First-principles data

* triclinic SrMo2O5(SeO3)2 (P-1): r2SCAN+rVV10 separation between the STH level and the top of the valence band 1.31 eV, self-trapped hole (STH) binding energy 0.49 eV
* cubic lithium zinc chloride (Fd-3m): r2SCAN separation between the STH level and the top of the valence band 2.65 eV, self-trapped hole (STH) binding energy 0.88 eV
* trigonal Th(HPO3)2 (P-3m1): r2SCAN+rVV10 separation between the STH level and the top of the valence band 1.99 eV, self-trapped hole (STH) binding energy 0.67 eV
* monoclinic BaB2O3(OH)2 (P2/c): r2SCAN separation between the STH level and the top of the valence band 2.06 eV, self-trapped hole (STH) binding energy 0.76 eV
* NaBa3TaO6 (R-3c): r2SCAN separation between the STH level and the top of the valence band 1.92 eV, self-trapped hole (STH) binding energy 0.68 eV
* CsScCl2F2 (P4/mmm): r2SCAN+rVV10 separation between the STH level and the top of the valence band 3.03 eV, self-trapped hole (STH) binding energy 1.18 eV, energy barrier for small-polaron hopping of holes 0.31 eV
* trigonal lithium calcium hexafluoroaluminate (P-31c): r2SCAN separation between the STH level and the top of the valence band 4.78 eV, self-trapped hole (STH) binding energy 1.89 eV
* monoclinic AlHF2 (C2/c): r2SCAN separation between the STH level and the top of the valence band 4.24 eV, self-trapped hole (STH) binding energy 1.69 eV
* orthorhombic KCl·H2O (Pmma): r2SCAN+rVV10 separation between the STH level and the top of the valence band 3.35 eV, self-trapped hole (STH) binding energy 1.21 eV
* cubic potassium iodide (Fm-3m): r2SCAN+rVV10 separation between the STH level and the top of the valence band 1.84 eV, self-trapped hole (STH) binding energy 0.45 eV, energy barrier for small-polaron hopping of holes 0.24 eV
* trigonal RbY(SO4)2 (P-3m1): r2SCAN separation between the STH level and the top of the valence band 3.02 eV, self-trapped hole (STH) binding energy 1.29 eV
* Sr(PF6)2 (P-4m2): r2SCAN+rVV10 separation between the STH level and the top of the valence band 5.58 eV, self-trapped hole (STH) binding energy 1.95 eV